RPBE run on TiSi2 (Fddd), C54 structure, axes b < a < c, in compression along [100], other stresses relaxed (remark: not checked against measurements; in r2SCAN an instability sets in before the peak) finished: ideal compressive strength (first maximum of the true stress) = 70.3 GPa, compressive engineering strain at peak stress = 14.5 %